DFT results

Calculations on TiPt2 in Immm with HSE06 yield a lowest Γ-point phonon frequency excluding acoustic modes (imaginary reported as negative) of 92.19 1/cm.

With PBEsol, we obtain for Mn₂OsSi in Pmmm (+1.2% biaxial strain in the (100) plane) (remark: doubtful) a lowest Γ-point phonon frequency excluding acoustic modes (imaginary reported as negative) of 121.4 1/cm.

With r2SCAN, we obtain for monoclinic WP₂ (-1.5% biaxial strain in the (100) plane) a lowest Γ-point phonon frequency excluding acoustic modes (imaginary reported as negative) of 141.4 1/cm.

Calculations on 1T-ZrTe₂ in P3̄m1 (+1.5% uniaxial strain along [1-100]) with r2SCAN+D3(BJ) yield a lowest Γ-point phonon frequency excluding acoustic modes (imaginary reported as negative) of 104.2 1/cm.

With SevenNet-l3i5 (machine-learned potential), we obtain for Cs₂NaInBr₄ in P2/m a lowest Γ-point phonon frequency excluding acoustic modes (imaginary reported as negative) of 19.66 1/cm.

With MACE-MPA-0 (machine-learned potential), we obtain for Zr₄GaN₃ in Pm3̄m a lowest Γ-point phonon frequency excluding acoustic modes (imaginary reported as negative) of 78.73 1/cm.

With PBEsol, we obtain for Y₆WO₁₂ in R3̄ (+3% biaxial strain in the (11-20) plane, other dimensions held) a lowest Γ-point phonon frequency excluding acoustic modes (imaginary reported as negative) of 94.18 1/cm, a mean clamped-ion dielectric constant of 4.556 and a n∞ (orientational average) of 2.134.

With r2SCAN, we obtain for Ag₄SnSb in P4/mmm (+1.5% biaxial strain in the (110) plane) a lowest Γ-point phonon frequency excluding acoustic modes (imaginary reported as negative) of 34.95 1/cm.

Calculations on Mg₃Se₂Te in Imm2 with AM05 yield a lowest Γ-point phonon frequency excluding acoustic modes (imaginary reported as negative) of 58.37 1/cm.

Calculations on Ta₂RhCu in P4/mmm with PBEsol yield a lowest Γ-point phonon frequency excluding acoustic modes (imaginary reported as negative) of 101.6 1/cm, an ab-plane electron-phonon resistivity at room temperature of 27.10 micro-ohm cm, a c-axis electron-phonon resistivity at room temperature of 32.13 micro-ohm cm, an electron-phonon mass enhancement parameter λ of 0.979 and an electron MFP at room temperature of 2.766 nm.

With PBEsol, we obtain for γ-Si3N4 in Fd-3m (+3% biaxial strain in the (111) plane) a lowest Γ-point phonon frequency excluding acoustic modes (imaginary reported as negative) of 289.7 1/cm.

Calculations on InSb₂O₄Br in P4/mmm with HSE06 yield a lowest Γ-point phonon frequency excluding acoustic modes (imaginary reported as negative) of 52.96 1/cm.